Simulation summary

- ZnLa2PbO6 (R-3): HSE06 onset of strong absorption (10 per μm) 4.343 eV, reflectance at 589 nm 13.01 %, refractive index at 589 nm 2.128, extinction coefficient at 589 nm 0.000, refractive index at 193 nm 2.279, extinction coefficient at 193 nm 0.391